Computed values

beta-gallium oxide in C2/m, monoclinic, substitutional sodium impurity at the gallium site (NaGa), Ga site in a shell of 6 O, mean radius 2.00 Å, charge states +1 and 0 with net moments of 1 μB and 0 μB respectively / HISS (remark: such barriers missed their lab check, and real ones can be far lower) / classical capture barrier from the configuration-coordinate curves (electron capture at charge +1) 0.96 eV / Marcus capture barrier (electron capture at charge +1) 0.99 eV
m-hafnium oxide, tungsten–silicon complex (WHf–SiHf), net spin moment: 1 μB for charge +1, 2 μB for charge 0, metastable defect configuration for charge +1 / HISS (remark: the host also self-traps holes; from an extrapolated curve; such barriers missed their lab check, and real ones can be far lower) / classical capture barrier from the configuration-coordinate curves (hole capture at charge 0) 2.33 eV
β-Si3N4 in P63/m, C on Si's site next to Hf on Si's site, net spin 1 μB at charge -1 and 0 μB at charge -2 / HSE (remark: it has rearranged away from the named sites; the carrier changes its orbital on the way; one vibration describes it poorly; such barriers missed their lab check, and real ones can be far lower) / classical capture barrier from the configuration-coordinate curves (electron capture at charge -1) 0.04 eV / Marcus capture barrier (electron capture at charge -1) 0.02 eV / Marcus capture barrier (hole capture at charge -2) 0.25 eV
diamond cubic silicon in Fd-3m, cubic, antimony–carbon complex (SbSi–CSi), net magnetization 1 μB (q = 0), 0 μB (q = -1) / HISS (remark: such barriers missed their lab check, and real ones can be far lower) / classical capture barrier from the configuration-coordinate curves (electron capture at charge 0) 0.03 eV / Marcus capture barrier (electron capture at charge 0) 0.03 eV / Marcus capture barrier (hole capture at charge -1) 1.76 eV
4H-silicon carbide, vacancy–phosphorus complex (VSi–PSi), h and k Si sites, moment 3 μB for q = 0 and 2 μB for q = -1, metastable structure for q = 0 / HSE (remark: from an extrapolated curve; such barriers missed their lab check, and real ones can be far lower) / classical capture barrier from the configuration-coordinate curves (electron capture at charge 0) 1.59 eV
α-Al2O3 in R-3c, La on Al's site, net spin 2 μB at charge +2 and 1 μB at charge +1 / DD-r²SCAN (remark: the carrier changes its orbital on the way; from an extrapolated curve; such barriers missed their lab check, and real ones can be far lower) / classical capture barrier from the configuration-coordinate curves (hole capture at charge +1) 0.00 eV